B4 Ga1 Ge1 Mn10 [I422, no. 97] was studied in PBEsol, where its electronic DOS in a window of about ±0.4 eV centered on the Fermi energy equals 0.833 states/eV per atom, its spin polarization near the Fermi level equals 24.40 %, its largest atomic spin magnetic moment equals 1.558 μB and its alloy formation enthalpy from the I4/mcm parent compounds Mn5B2Ga and Mn5B2Ge equals -1.535 meV/atom.